DFT results

MgSiBi2 (P3m1); GGA-PBE (remark: doubtful: it includes the strain energy of another functional's geometry); E_f 0.3 eV atom⁻¹